With r²SCAN, we obtain for TlHfS2Cl in P21/m (+3% uniaxial strain along [010]) (remark: without LO-TO splitting) a top optical phonon of 330 cm⁻¹. Calculations on hexagonal La2Co2I in P-6m2 with HSE06 (remark: doubtful: it includes the strain energy of another functional's geometry) yield an energy of formation of -0.38 eV per atom. Calculations on BaMo2O4 in Imma with WC (remark: doubtful: it includes the strain energy of another functional's geometry) yield an energy of formation of -1.90 eV per atom. With SevenNet-0 (machine-learned potential), we obtain for rhombohedral ZnCd3Te4 in R3m an energy of formation of -0.48 eV per atom.